DFT results

monoclinic ZrO2 [P21/c], N on O's site next to Sc on Zr's site, charge -1, spin 1/2, on the O site with 4 Zr at a mean 2.21 Å, about C1 symmetry, nucleus: Zr with 6 O at 2.09 to 2.25 Å and 1 N at 2.21 Å, 2.21 Å from the atom with the most spin by DD-PBE0 on HSE06 geometries (remark: this charge is never the stable one; the sign means little, as η is near 1) → ⁹¹Zr quadrupole coupling constant CQ -24.7 MHz